r2SCAN predicts that TiIr in P4/mmm has a density of states within about 0.4 eV of the Fermi level of 0.844 states/eV per atom.

In experiments on MnCo2Si (Fm-3m), the ordered moment is 3.6 μB (L21, for Mn). r2SCAN gives L21 MnCo2Si a density of states within about 0.4 eV of the Fermi level of 0.293 states/eV per atom, a spin polarisation near the Fermi level of 88.05 % and a largest spin moment on one atom of 3.152 μB.

HSE06 predicts that Ti4Cu3Ni3 intermetallic in Cmmm, no. 65 (1/1 superlattice) has a density of states within about 0.4 eV of the Fermi level of 0.354 states/eV per atom, a spin polarisation near the Fermi level of 18.99 % and a largest spin moment on one atom of 0.923 μB.

LDA gives GaAlZnLaGe in P4mm, no. 99 (1/1 superlattice) a density of states within about 0.4 eV of the Fermi level of 0.455 states/eV per atom.

r2SCAN gives Ta2Nb2Mn3Fe in Pmm2 (4 + 4 superlattice) a density of states within about 0.4 eV of the Fermi level of 0.482 states/eV per atom and a spin polarisation near the Fermi level of 33.98 %.

r2SCAN predicts that MnFe2Si (manganese iron silicide) in P4/mmm, no. 123 has a density of states within about 0.4 eV of the Fermi level of 0.482 states/eV per atom, a spin polarisation near the Fermi level of -19.40 % and a largest spin moment on one atom of 2.674 μB.

SOGGA predicts that LaZrMn4 intermetallic in F-43m, no. 216 (1/1 superlattice) has a density of states within about 0.4 eV of the Fermi level of 1.201 states/eV per atom, a spin polarisation near the Fermi level of 12.54 %, a largest spin moment on one atom of 1.785 μB, a magnetocrystalline anisotropy (positive for an easy axis) of 0.000 meV/atom, a magnetocrystalline anisotropy per volume (positive for an easy axis) of 0.000 MJ/m³ and an orbital moment of the most magnetic element of -0.010 μB.

PBEsol gives CrVMoTaC2 in Pm, no. 6 (1/1 superlattice) a density of states within about 0.4 eV of the Fermi level of 0.657 states/eV per atom.

LDA gives Rh2Ca2SiGeN2 in P2_1/m, no. 11 (2/2 superlattice) a density of states within about 0.4 eV of the Fermi level of 0.207 states/eV per atom.

BLYP predicts that ZnAuPt2Sr2Ba2 in P3m1, no. 156 (4/4 superlattice) (remark: doubtful: differences from other cells or methods may come from unequal k-meshes, smearings or other settings) has a density of states within about 0.4 eV of the Fermi level of 0.600 states/eV per atom.

HSE03 gives MgNbFeCo intermetallic in P4/nmm, no. 129 (1/1 superlattice) a density of states within about 0.4 eV of the Fermi level of 0.150 states/eV per atom.

PBEsol predicts that Co4ZrTiSi4 (cobalt zirconium titanium silicide) in P4/mmm, no. 123 (1/1 superlattice) has a density of states within about 0.4 eV of the Fermi level of 0.606 states/eV per atom.

r2SCAN gives Ti3Ni intermetallic in Pm-3n, no. 223 a density of states within about 0.4 eV of the Fermi level of 1.226 states/eV per atom.

HSE06 predicts that YSiGe in P6/mmm, no. 191 (3/3 superlattice) (remark: doubtful) has a density of states within about 0.4 eV of the Fermi level of 0.462 states/eV per atom.

PBEsol predicts that UBiTe in P4/nmm has a density of states within about 0.4 eV of the Fermi level of 2.213 states/eV per atom, a spin polarisation near the Fermi level of 87.13 % and a largest spin moment on one atom of 2.429 μB.

OFR2 predicts that HfCoNiSi3 (hafnium cobalt nickel silicide) in R3m, no. 160 has a density of states within about 0.4 eV of the Fermi level of 0.379 states/eV per atom.

PBEsol predicts that nickel carbide in P6_322, no. 182 has a density of states within about 0.4 eV of the Fermi level of 0.690 states/eV per atom.

r2SCAN+SOC predicts that LaCuHgAu intermetallic in C2/m, no. 12 (2/2 superlattice) has a density of states within about 0.4 eV of the Fermi level of 0.519 states/eV per atom.

r2SCAN+D3(BJ) gives VWIr4 in P2/m (1 + 1 superlattice) a density of states within about 0.4 eV of the Fermi level of 0.864 states/eV per atom.

LDA predicts that Sc2TeS in R3m has a density of states within about 0.4 eV of the Fermi level of 0.387 states/eV per atom.

HISS gives BaScN3 in Pm-3m a density of states within about 0.4 eV of the Fermi level of 0.840 states/eV per atom.

HSEsol predicts that niobium ditelluride in P-6m2, no. 187 has a density of states within about 0.4 eV of the Fermi level of 0.661 states/eV per atom.

HISS predicts that Pt2Al3 in P-3m1 has a density of states within about 0.4 eV of the Fermi level of 0.146 states/eV per atom.

PBEsol gives V2Co2Se3S3 in Pm, no. 6 (1/1 superlattice) a density of states within about 0.4 eV of the Fermi level of 0.572 states/eV per atom.